α-magnesium chloride [R-3m], atomically thin sheet, 2L | HSE06+D3 | ionization energy: 9.2 eV
Sr3Ga2O6 [I4/mmm] | DFT (PBEsol) | ΔE_f: -2.5 eV atom⁻¹
PbBiAsO6 [P312] | MACE-MPA-0 (machine-learned potential) | volume: 15 A^3/atom
Ba2MnSi3 [Fmmm] | DFT (PBEsol) | ΔE_f: -0.3 eV atom⁻¹
Ti2Fe4AlGa [Pmma], Hf substituting for Ti (14-fold site), 25% Hf | LDA (VWN) | near-Fermi-level density of states (DOS, window half-width ≈ 0.4 eV): 0.991 states/eV per atom | spin polarisation near the Fermi level: -40.27 % | total spin moment m_s of the cell: 6.038 Bohr magnetons | maximum spin magnetic moment on a single atom: 1.089 Bohr magnetons
CuAg3TiTe4 [I222] | HSE06 hybrid DFT | ΔE_f: -0.4 eV atom⁻¹
titanium trisulfide (TiS3), neutral antisite S on the Ti sublattice in a sheet, periodic cell with 32 atoms | HSE06 hybrid DFT | thickness d from the bottommost to the topmost atom: 5.797 Å | average outward displacement of the defect's nearest neighbors: 0.101 Å | largest displacement of a host atom: 0.227 Å
TiAl12 [Im-3] | HSE06 hybrid DFT (remark: doubtful: it includes the strain energy of another functional's geometry) | ΔE_f: -0.1 eV atom⁻¹
InAlS2 (100) surface [I4/mcm], 11.7 Å thin film | r2SCAN meta-GGA (remark: doubtful: the gap is so narrow that the bands may be crossed or inverted) | computed electronic band gap: 0.1 eV
ZrTiN [Pmmn] | HSE06 hybrid DFT | computed electronic band gap: 0.0 eV
W2Te3Se3 [P-1] | rVV10 | E_mix (ref. WTe3 and WSe3, both Cmcm): 17.82 meV atom⁻¹
YInAl2N4 [I-4], neutral N vacancy, 40-atom cell | r²SCAN+rVV10 | total spin moment m_s of the cell: 1 Bohr magnetons | maximum spin magnetic moment on a single atom: 0.056 Bohr magnetons